First-principles data

formula, space group, method, remark, ΔH_mix relative to Ni5AsTe2 (I4/mmm) and Ni5AsSe2 (I4/mmm) [meV atom⁻¹]
orthorhombic Ni10As2Te3Se, Amm2, SevenNet-l3i5 (machine-learned potential), doubtful: it includes the strain energy of another functional's geometry, -2.765